Calculated properties

[PBE0-D3(BJ)//ωB97X-D3(BJ)] the gas-phase protolysis WOF4 + CH3CH(CH3)OH → WO(CH3CH(CH3)O)F3 + HF (remark: the same calculation in ωB97M-V missed its lab check on activation energies; the saddle lies below the separated products): enthalpy of the singlet transition state relative to the separated reactants at 298 K = -11.0 kJ mol⁻¹
[HSE06 on r2SCAN geometries] amorphous oxide of Ga and Zn in the atomic ratio 1:1, Zn atom (bonded to 5 O at 1.96 to 2.34 Å), defect-free, quenched sample 4 (remark: such values missed their lab check; a learned potential made the glass): C_Q(⁶⁷Zn) = 15.1 MHz
[r2SCAN molecular dynamics] Br-Si(100)(2×1) with one Si-Br bond on each dimer atom, one impact of a neutral 25 eV Br atom, incident along the normal, on a line that passes 0.93 Å from Br 2.1 Å above the top and 0.70 Å from Si at the top, slab at 0 K, depths below the host's highest atom, negative above it (remark: one trajectory, not a mean): kinetic energy of the impinging particle at a simulation time of 45.9 fs = 9.51 eV, kinetic energy of the impinging particle at a simulation time of 58.8 fs = 9.44 eV, kinetic energy of the impinging particle at a simulation time of 124.1 fs = 1.82 eV, kinetic energy of the impinging particle at a simulation time of 268.8 fs = 2.30 eV, kinetic energy of the impinging particle at a simulation time of 367.8 fs = 0.99 eV, kinetic energy of the impinging particle at a simulation time of 535.8 fs = 0.80 eV
[r2SCAN ΔSCF] alpha-quartz germanium dioxide, Y-F pair (YGe–FO), charge 0, atom: F with 1 Ge at 1.82 Å and 1 Y at 2.21 Å, part of the defect (remark: such values missed their lab check, which had only other elements): F 1s binding energy minus that of fluorine substituting for oxygen in charge state +1 = -1.31 eV, initial-state component of the F 1s XPS chemical shift, referenced to fluorine substituting for oxygen in the +1 charge state = -1.59 eV, final-state screening term in ΔEB(F 1s) relative to F_O(q = +1) = 0.28 eV
[B2GP-PLYP-D3(BJ)//ωB97X-D3(BJ)] the gas-phase dissociative ionization e⁻ + Co(CO)2(NO)(py) → Co(CO)(NO)(py)⁺ + CO + 2 e⁻, py: pyridine (remark: not checked against measurements): reaction threshold energy from thermochemistry at 0 K = 7.81 eV
[HSE06 ΔSCF on r2SCAN+rVV10 geometries] bare GaAs(110), C atom (bonded to H, 2 C and Pt) of intact adsorbed Pt(MeCp)Me3, coverage 0.74 per nm² (remark: its lab check passed, but had no case like this; partly dissociated, with a bond stretched by over 18%): C 1s binding energy (referenced to the vacuum level of the adsorbate-free surface, calibrated to one measured line) = 288.96 eV
[r2SCAN+rVV10] a-Si3N4 with NH2 and NH surface densities of 4.3 and 4.3 nm⁻², band of the symmetric N-H stretch of NH2 bonded to Si (the lower in wavenumber of 2 such; one mode per cell) at the reacting site after the step N-H* + SiMe3(NMe2) → N-SiMe3* + HNMe2, 1.2 nm² cell (remark: one small patch, and a learned potential made the glass; the product may have lower forms): ⟨d⟩ of the stretching bonds = 1.016 angstrom, interatomic force constant along the bond axis, from the Cartesian Hessian = 40.6 eV/Å²
[DD-r2SCAN] ordered Hf0.5Zr0.5O2 [Pc, no. 7], H-Y pair (H_i–Y_Zr), net spin 0 μB at charge 0 and 1 μB at charge -1 (remark: one charge is never the lowest (negative U); the host also self-traps holes; such values missed their lab check): emission FWHM at 0 K for hole capture in charge state -1 = 0.65 eV
[r2SCAN+rVV10] ZnO(10-10) (wurtzite), fluorinated, 11.9 F per square nanometre, surface F atom (bonded to Zn, and to Ti of the adsorbate; level with the adsorbate-free surface's top heavy atom) beside reacted TiCl4 (split into Cl3Ti (on F, O and Zn) and Cl (on Zn)), coverage 0.75 per nm² (remark: the surface is metastable, as it has a lower form; other products may be lower): bonded F–Zn distance = 2.03 angstrom, F–Ti(ads) bond length = 1.86 angstrom
[harmonic transition-state theory on rev-vdW-DF2] surface reaction Ni(CH2CHCH2)2* → Ni(CH2CHCH2)(CH2CCH2)* + H* on silicon-terminated NiSi2(111) precovered with 2.6 N(CH3)2/nm², 1.15 nm² cell (remark: this method missed its lab check on clean surfaces' barriers; the barrier may be too low, as DFT didn't follow the whole path; may be too fast, as any rise to the separated fragments isn't counted): log10 k_fwd (s⁻¹) at 200 °C = -1.0, log10 k_fwd (s⁻¹) at 300 °C = 1.7, log10 k_fwd (s⁻¹) at 400 °C = 3.6, log₁₀ of the reaction probability per gas-surface collision at 300 °C, without blocking by the layer = -0.1
[CCSD(T)//ωB97X-D3(BJ)] gas-phase dissociative ionization e⁻ + Mo(NtBu)(NH2) → Mo(NH2)⁺ + NtBu + 2 e⁻ (remark: not checked against measurements): reaction threshold energy from thermochemistry at 0 K = 11.70 eV
[r²SCAN] amorphous In-Ga-Zn oxide (In:Ga:Zn = 2:1:1), O atom (neighbours Ga at 1.98 Å (which has 5 O), In at 2.11 Å (5 O), In at 2.20 Å (6 O), In at 2.32 Å (6 O)), defect-free, quenched sample 8 (remark: not checked against measurements; a learned potential made the glass): O 1s XPS binding energy shift (initial-state approximation) referenced to the mean of all O sites in the defect-free film = 0.13 eV